DFT results

formula & case & method & shortest Zn-H distance [Å] \\
\hline
one Zn adatom on free-standing graphene with a V2(H)4 divacancy, i.e. one H bonded to each of the 4 rim atoms & adatom at its binding site & r²SCAN+rVV10 & 3.26 \\